We ran r²SCAN on orthorhombic TiNbZn$_{4}$ [Pmmm] and found that its shortest Zn–Zn distance is 2.42 Å, its nearest-neighbour bond length d(Ti–Zn) is 2.84 Å and its nearest-neighbour bond length d(Nb–Zn) is 2.85 Å. We ran r²SCAN on orthorhombic Zr$_{4}$Cu$_{3}$Ga [Pmm2] and found that its shortest Cu–Cu distance is 2.51 Å, its nearest-neighbour bond length d(Cu–Ga) is 2.53 Å, its nearest-neighbour bond length d(Zr–Cu) is 2.77 Å and its nearest-neighbour bond length d(Zr–Ga) is 2.79 Å. When monoclinic SrInTaO$_{5}$ [C2/c] is calculated with r²SCAN, the nearest-neighbour bond length d(Ta–O) is 1.97 Å, the nearest-neighbour bond length d(In–O) is 2.03 Å and the nearest-neighbour bond length d(Sr–O) is 2.61 Å. We ran r²SCAN on Rb3BO3 [P21/c] and found that its nearest-neighbour bond length d(B–O) is 1.39 Å and its nearest-neighbour bond length d(Rb–O) is 2.74 Å. We ran r²SCAN on Sr2Pd6InP [Pmmn] and found that its nearest-neighbour bond length d(Pd–P) is 2.30 Å, its nearest-neighbour bond length d(Pd–In) is 2.65 Å and its nearest-neighbour bond length d(Sr–Pd) is 3.06 Å. We ran r2SCAN+rVV10 on monoclinic C$_{6}$H$_{5}$N$_{3}$O [P2$_{1}$/c] and found that its nearest-neighbour bond length d(H–N) is 1.04 Å, its nearest-neighbour bond length d(C–H) is 1.08 Å, its nearest-neighbour bond length d(C–O) is 1.25 Å and its nearest-neighbour bond length d(C–N) is 1.30 Å. When rhombohedral Hf$_{2}$ZnN [R$\bar{3}$m] is calculated with r²SCAN, the nearest-neighbour bond length d(Hf–N) is 2.24 Å and the nearest-neighbour bond length d(Hf–Zn) is 2.87 Å. When tetragonal ordered K$_{0.5}$Li$_{0.5}$F [P4/nmm] is calculated with r²SCAN, the nearest-neighbour bond length d(Li–F) is 1.86 Å and the nearest-neighbour bond length d(K–F) is 2.64 Å.